DFT results

- RuFeTe2Se2 in P2/m, +1.5% biaxial strain in the (100) plane: revPBE (remark: doubtful) energy relative to the unstrained structure 5.600 meV atom⁻¹, average in-plane normal stress (+ tensile, − compressive) 2.955 GPa
- cubic CaZrO3 in Pm-3m, at 1.5 GPa: GGA-PBEsol calculated lowest direct bandgap 3.561 eV